| formula | symmetry | case | theory | result |
|---|---|---|---|---|
| Bi3Se2S2 | C2/m, No. 12 | - | DFT-r2SCAN | density of states within about 0.2 eV of the Fermi level 0.369 states/eV per atom |
| WAg | Pm-3m, No. 221 | - | DFT-PBEsol | density of states within about 0.2 eV of the Fermi level 1.237 states/eV per atom; mean Fermi velocity 3.859 10⁵ m/s |
| Ti3Ta2N4 | C2/m, No. 12 | under 4 GPa | r2SCAN+SOC | density of states within about 0.2 eV of the Fermi level 0.387 states/eV per atom |
| Pt2In | I4/mmm, No. 139 | under 15 GPa | DFT-r2SCAN | density of states within about 0.2 eV of the Fermi level 0.359 states/eV per atom; mean Fermi velocity 8.328 10⁵ m/s; enthalpy relative to the P63/mmc structure 57.58 meV/atom |
| VCu3 | Fm-3m, No. 225 | - | WC | density of states within about 0.2 eV of the Fermi level 0.559 states/eV per atom; mean Fermi velocity 2.766 10⁵ m/s |
| Ti3PO2 | P-3m1, No. 164 | - | DFT-r2SCAN | density of states within about 0.2 eV of the Fermi level 0.709 states/eV per atom |
| MnCo3Pt2Ni2 | P-4m2, No. 115 | - | DFT-HSE06 | density of states within about 0.2 eV of the Fermi level 0.355 states/eV per atom; spin polarisation near the Fermi level -36.45 %; largest spin moment on one atom 3.976 μB |
| MoNiCuAl | P4mm, No. 99 | (100) biaxial strain, ε = -2% | DFT-PBEsol | density of states within about 0.2 eV of the Fermi level 0.512 states/eV per atom; mean Fermi velocity 4.599 10⁵ m/s; energy relative to the unstrained cell 8.826 meV/atom; mean in-plane stress, positive in tension -5.303 GPa |